{"formula": "intermetallic BaZn2Bi2", "sg": "P-3m1", "xc": "vdW-DF-C09", "density of states within about 0.2 eV of the Fermi level [states/eV per atom]": 0.088}
{"formula": "intermetallic W2Ru5", "sg": "R-3m", "case": "+1.2% (0001) biaxial strain", "xc": "r2SCAN+SOC", "density of states within about 0.2 eV of the Fermi level [states/eV per atom]": 1.098}
{"formula": "Co2Cu3", "sg": "R-3m", "xc": "PBEsol", "density of states within about 0.2 eV of the Fermi level [states/eV per atom]": 0.548, "spin polarisation near the Fermi level [%]": -41.16, "shear modulus (Hill average) [GPa]": 78.65, "Young's modulus (Hill average) [GPa]": 207.8, "elastic constant C11 [GPa]": 337.4, "elastic constant C12 [GPa]": 143.6}
{"formula": "La2Pt2Pd4B", "sg": "I4/mmm", "case": "-2% biaxial strain in the (001) plane", "xc": "OFR2", "density of states within about 0.2 eV of the Fermi level [states/eV per atom]": 0.384}
{"formula": "cobalt germanide Co3Ge", "sg": "P63/mmc", "xc": "MS-PBEl", "density of states within about 0.2 eV of the Fermi level [states/eV per atom]": 0.662, "spin polarisation near the Fermi level [%]": -29.58, "largest spin moment on one atom [μB]": 1.396}
{"formula": "intermetallic CuIn5", "sg": "P4/mmm", "case": "(100) plane strained biaxially by -4.5%, remaining dimensions unchanged", "xc": "LDA", "density of states within about 0.2 eV of the Fermi level [states/eV per atom]": 0.415, "energy relative to the unstrained cell [meV/atom]": 36.53, "mean in-plane stress, positive in tension [GPa]": -6.904}
{"formula": "intermetallic RuCo3Al4", "sg": "P4/mmm", "xc": "HSE06", "density of states within about 0.2 eV of the Fermi level [states/eV per atom]": 0.172}
{"formula": "intermetallic Hf2Mo3", "sg": "R-3m", "xc": "HSE03", "density of states within about 0.2 eV of the Fermi level [states/eV per atom]": 0.790}
{"formula": "samarium silver germanide SmAg2Ge2", "sg": "I4/mmm", "xc": "r2SCAN-L", "density of states within about 0.2 eV of the Fermi level [states/eV per atom]": 1.241, "spin polarisation near the Fermi level [%]": 77.94, "largest spin moment on one atom [μB]": 5.374}
{"formula": "lutetium zinc germanide Lu2ZnGe2", "sg": "Immm", "xc": "optPBE-vdW", "density of states within about 0.2 eV of the Fermi level [states/eV per atom]": 0.676}
{"formula": "intermetallic Hf4TiTa", "sg": "Amm2", "xc": "LDA", "density of states within about 0.2 eV of the Fermi level [states/eV per atom]": 1.748}
{"formula": "intermetallic VMn2Sn", "sg": "P4/mmm", "xc": "r2SCAN", "remark": "doubtful", "density of states within about 0.2 eV of the Fermi level [states/eV per atom]": 0.418, "mean Fermi velocity [10⁵ m/s]": 4.145, "spin polarisation near the Fermi level [%]": 24.67, "largest spin moment on one atom [μB]": 3.701}